Within HSE, Cs3SnF7 [P4/mbm, tetragonal] is found to have a calculated smallest direct gap of 5.88 eV, a calculated band-gap energy (incl. SOC) of 5.87 eV and a calculated lowest direct energy gap with spin–orbit effects of 5.87 eV.

Ir-193 Mossbauer data on CrFe14Ir [Cmmm, orthorhombic] was studied in r²SCAN, where its iridium isomer shift referenced to metallic iridium equals 1.16 mm/s.

Within r²SCAN, VFe2Pt6 [Fmmm, orthorhombic] is found to have a DOS at EF with SOC of 0.58 per eV per atom and a cohesive energy including spin-orbit coupling of 5.38 eV/atom.

Within r²SCAN, Rb6HgF12 [R-3, rhombohedral] is found to have a Hg-projected spin moment magnitude from a calculation with spin-orbit coupling of 0.30 Bohr magnetons and a net spin magnetic moment including spin–orbit interaction of 2.03 μB per formula unit.

Sc6CuP2 [P-62m] was studied in r²SCAN, where its Cu local moment equals 0.10 Bohr magnetons.

Within r²SCAN, LaCuZn3 [P63/mmc, hexagonal] is found to have a V/N of 18.6 Å³/atom.

Within r2SCAN+rVV10, Cs2Tl3InI6 [C2/m, monoclinic] is found to have a V/N of 46.4 Å³/atom.

Within r²SCAN, ScFe4Ge6 [Fmm2, orthorhombic] is found to have a largest local spin moment inside an integration sphere of 1.24 Bohr magnetons and an energy of the lowest competing magnetic order relative to the lowest altermagnetic order of -2.0 meV per magnetic atom.